{"compound": "IrRhZnAl", "space_group": "F-43m", "method": "optB88-vdW", "B0 [GPa]": 199}
{"compound": "scheelite ZrGeO₄", "system": "vanadium at the Ge position, substitution level 1/8", "method": "HSE", "remark": "doubtful: it includes the strain energy of another functional's geometry", "substitution energy E_sub [eV]": -2.47}